DFT results

compound, space group, theory, volume [Å³ per atom]
Rh2SnTe, "P21/m, No. 11", r2SCAN+rVV10, 18.6
SrCa2(O2)3, "C2/c, No. 15", r²SCAN, 13.4
Hf2Nb3BeGeSi2, Pnma, PBEsol, 15.9
ordered LiSrSc0.5Ga0.5N2, "P21, No. 4", r²SCAN, 13.9
K2ReO4, "I4/mmm, No. 139", r²SCAN, 14.6
Ca4Ta2O9, "P-3c1, No. 165", r²SCAN, 13.4
LiCoV4O8, "R-3m, No. 166", r²SCAN, 10.2
CuCrO4, "Cmcm, No. 63", r2SCAN+rVV10, 11.4